First-principles data

| crystal | theory | remark | reaction barrier measured from the adsorbed reactant [eV] |
|---|---|---|---|
| elementary step CH3C(O)2CHCO* + * → CH3C(CH)(O)O* + CO* on Ir(100) | rev-vdW-DF2 | this method missed its lab check | 0.80 |